formula  symmetry  system  method  remark  result
PdPt3Zn4  P4/mmm  -  r²SCAN+D3(BJ)-ATM+SOC  -  near-Fermi-level density of states (DOS, window half-width ≈ 0.2 eV) 0.193 states/eV per atom
ordered Sn₀.₂₅Ge₀.₇₅  No. 166  uniaxial strain ε = +1% along [112̄0]  DFT (PBEsol)  without LO-TO splitting  top zone-centre optical mode 266 cm-1
Mg₂Ag₂Sr₃P₄  No. 164  -  r2SCAN meta-GGA  -  theoretical E_g 0.56 eV
TaTiGe₂  No. 47  -  DFT-LDA  -  volume 15.4 Å³ per atom